First-principles data

## hexagonal TaNi5 [P-62m], with the lattice vectors of VNi5
HISS results
density of states N(E) averaged over approximately EF ± 0.2 eV: 0.476 states/eV per atom

## Pd2AuIn [P4/mmm]
HSE06 results
density of states N(E) averaged over approximately EF ± 0.2 eV: 0.143 states/eV per atom
modulus of rigidity (Hill average): 56.02 GPa
Young's modulus E in the Hill approximation: 149.1 GPa
elastic modulus C11: 201.3 GPa
elastic modulus C12: 110.2 GPa
elastic modulus C13: 125.7 GPa

## rhombohedral Y2RuCo3 [R-3m]
LDA results
density of states N(E) averaged over approximately EF ± 0.2 eV: 1.353 states/eV per atom
spin polarization around the Fermi energy: -25.21 %
largest on-site spin moment: 0.566 μB

## trigonal PdNi2InSb [P3m1], at 7.5 gigapascals
AM05 results
density of states N(E) averaged over approximately EF ± 0.2 eV: 0.493 states/eV per atom

## trigonal HfTi2Cu3 [P-3m1], with the lattice vectors of HfTi2Zn3
PBEsol results
density of states N(E) averaged over approximately EF ± 0.2 eV: 0.908 states/eV per atom
spin polarization around the Fermi energy: 16.81 %
largest on-site spin moment: 0.768 μB

## tetragonal Ti3InZn2 [P4/mmm]
r²SCAN results
density of states N(E) averaged over approximately EF ± 0.2 eV: 1.007 states/eV per atom
intraband plasma frequency ωp (isotropic average): 3.775 eV
in-plane Drude plasma frequency: 4.032 eV
c-axis unscreened plasma energy: 3.198 eV
⟨ρλ⟩ (orientational average): 11.36 10⁻¹⁶ Ω m²
bulk resistivity × MFP, basal plane: 9.265 10⁻¹⁶ Ω m²

## hexagonal Ti2ZnN [P63/mmc], biaxially strained by -1% in the (0001) plane
r²SCAN results
density of states N(E) averaged over approximately EF ± 0.2 eV: 0.535 states/eV per atom
strain energy per atom: 2.915 meV atom⁻¹
average in-plane stress (tensile positive): -3.234 GPa

## monoclinic ordered CuGa0.5Al0.5 [C2/m]
r²SCAN results
density of states N(E) averaged over approximately EF ± 0.2 eV: 0.289 states/eV per atom
average Fermi velocity: 9.056 10⁵ m/s

## tetragonal AgPdZn2 [P4/mmm]
MS-B86bl results
density of states N(E) averaged over approximately EF ± 0.2 eV: 0.329 states/eV per atom

## cubic LiRh2Al [Fm-3m]
LAK results
density of states N(E) averaged over approximately EF ± 0.2 eV: 0.530 states/eV per atom
average Fermi velocity: 6.786 10⁵ m/s

## A15 Mo3Sn [Pm-3n]
PBEsol results
density of states N(E) averaged over approximately EF ± 0.2 eV: 0.597 states/eV per atom

## orthorhombic ordered Zn2Ga0.5Al0.5 [Pmmm]
LDA results
density of states N(E) averaged over approximately EF ± 0.2 eV: 0.285 states/eV per atom

## orthorhombic BaIn2 [Imma]
r2SCAN+SOC results
density of states N(E) averaged over approximately EF ± 0.2 eV: 0.192 states/eV per atom

## rhombohedral TaInO2 [R-3m]
vdW-DF-C09 results
density of states N(E) averaged over approximately EF ± 0.2 eV: 0.418 states/eV per atom
average Fermi velocity: 5.915 10⁵ m/s

## AgZn3 [I4/mmm], on the lattice of PdZn3
PBEsol results
density of states N(E) averaged over approximately EF ± 0.2 eV: 0.248 states/eV per atom
intraband plasma frequency ωp (isotropic average): 9.002 eV
in-plane Drude plasma frequency: 9.218 eV
c-axis unscreened plasma energy: 8.555 eV
⟨ρλ⟩ (orientational average): 8.676 10⁻¹⁶ Ω m²
bulk resistivity × MFP, basal plane: 8.450 10⁻¹⁶ Ω m²

## L21 CrCo2Al, +2% (001) biaxial strain, out-of-plane dimension fixed
PBEsol results
density of states N(E) averaged over approximately EF ± 0.2 eV: 1.028 states/eV per atom
average Fermi velocity: 1.217 10⁵ m/s
spin polarization around the Fermi energy: 98.65 %
largest on-site spin moment: 1.496 μB
strain energy per atom: 12.77 meV atom⁻¹
average in-plane stress (tensile positive): 8.666 GPa

## tetragonal LuHfZr2N [P4/mmm]
optB88-vdW results
density of states N(E) averaged over approximately EF ± 0.2 eV: 0.942 states/eV per atom

## SrNiAgZn [R3m]
HSE06 results
density of states N(E) averaged over approximately EF ± 0.2 eV: 0.392 states/eV per atom
average Fermi velocity: 7.019 10⁵ m/s

## tetragonal cupric oxide (CuO) [P42/mmc], uniaxial [001] strain of -1.2%
HSE06 results
density of states N(E) averaged over approximately EF ± 0.2 eV: 0.371 states/eV per atom
average Fermi velocity: 4.051 10⁵ m/s

## TiPdIn [Cmcm]
r2SCAN+D3(BJ)-ATM results
density of states N(E) averaged over approximately EF ± 0.2 eV: 0.494 states/eV per atom
spin polarization around the Fermi energy: -16.15 %
largest on-site spin moment: 0.585 μB

## orthorhombic BaYZn4 [Immm]
vdW-DF3-opt2 results
density of states N(E) averaged over approximately EF ± 0.2 eV: 0.744 states/eV per atom

## SrMgZnGa2 [I-4m2], at 2 GPa
r2SCAN+D3(BJ) results
density of states N(E) averaged over approximately EF ± 0.2 eV: 0.378 states/eV per atom

## AgAu5Sn2 [I4/mmm]
HISS results
density of states N(E) averaged over approximately EF ± 0.2 eV: 0.297 states/eV per atom

## hexagonal TiMoS2Te2 [P-6m2]
rVV10 results
density of states N(E) averaged over approximately EF ± 0.2 eV: 0.728 states/eV per atom
spin polarization around the Fermi energy: 30.56 %
modulus of rigidity (Hill average): 19.91 GPa
Young's modulus E in the Hill approximation: 52.14 GPa
elastic modulus C11: 112.9 GPa
elastic modulus C12: 40.02 GPa

## tetragonal Mg2AuCu [P4/mmm], with the lattice vectors of Mg2AuAg
optB88-vdW results
density of states N(E) averaged over approximately EF ± 0.2 eV: 0.308 states/eV per atom
average Fermi velocity: 11.15 10⁵ m/s

## tetragonal MoAu2Cu [P4/mmm]
PBEsol results
density of states N(E) averaged over approximately EF ± 0.2 eV: 0.659 states/eV per atom
modulus of rigidity (Hill average): 61.68 GPa
Young's modulus E in the Hill approximation: 168.0 GPa
elastic modulus C11: 275.6 GPa
elastic modulus C12: 159.2 GPa
elastic modulus C13: 181.3 GPa

## orthorhombic MgZn2Al3 [Cmmm]
OFR2 results
density of states N(E) averaged over approximately EF ± 0.2 eV: 0.349 states/eV per atom

## hexagonal CoGa2Al6 [P-62m]
HSE06 results
density of states N(E) averaged over approximately EF ± 0.2 eV: 0.207 states/eV per atom

## cubic Ag7Sn [Fm-3m]
LDA results
density of states N(E) averaged over approximately EF ± 0.2 eV: 0.257 states/eV per atom

## Ga2PSb [P3m1]
r2SCAN+SOC results
density of states N(E) averaged over approximately EF ± 0.2 eV: 0.022 states/eV per atom

## cubic CoGaGe [F-43m]
SCAN results
density of states N(E) averaged over approximately EF ± 0.2 eV: 0.602 states/eV per atom
average Fermi velocity: 6.300 10⁵ m/s

## tetragonal WCuAl2 [P4/mmm]
HSEsol results
density of states N(E) averaged over approximately EF ± 0.2 eV: 0.464 states/eV per atom
average Fermi velocity: 5.640 10⁵ m/s